* TaCuRb2Te4 (Fddd): r²SCAN+rVV10 lattice thermal conductivity along a at 300 K by the Boltzmann equation in r2SCAN 0.71 W/(m K), lattice thermal conductivity along b at 300 K by the Boltzmann equation in r2SCAN 0.43 W/(m K), lattice thermal conductivity along c at 300 K by the Boltzmann equation in r2SCAN 0.25 W/(m K), free path beyond which half of the heat is carried at 300 K by the Boltzmann equation in r2SCAN 11.8 nm, mean lattice thermal conductivity with one isotope of each element at 300 K by the Boltzmann equation in r2SCAN 0.47 W/(m K), share of the heat-carrying phonons' scattering that is by four-phonon collisions at 300 K by the Boltzmann equation in r2SCAN 15.7 %